compound	symmetry	system	theory	remark	computed band gap [eV]	observed
Sr2InBi5	I4/mmm	-	HSE06	-	0.0	-
Cd2PbO4	Pbam	-	HSE06	-	1.1	Cd2PbO4 (amorphous): optical gap = 1.8 eV
Sr2NaKCl6	R3, #146	(10-10) biaxial strain, ε = -0.8%	HSE06	-	6.7	-
InTlTi6N2	P4/mmm, #123	-	HSE06	-	0.0	-
Ni4Co5	I4/mmm, #139	-	PBEsol	-	0.0	-
Ga2Pd2U	I4/mmm, #139	-	r²SCAN	-	0.0	-
LaKO2	P63/mmc, #194	in the unit cell of KYO2	HSE06	-	4.8	-
Zr2SrBaO6	R3m, #160	P = 10 GPa	BLYP	doubtful: the cell's symmetry or starting geometry may have kept it from a lower structure	3.5	-
Re2SiGe	P21	-	HISS	-	0.0	-
cupric sulfide	P63mc, #186	-	HSE06	-	0.0	-
Co3PtCu4	P2/m	+1.6% biaxial strain in the (001) plane	OFR2	-	0.0	-
Fe2Y4Mg3	P2/m, #10	-	r²SCAN	-	0.0	-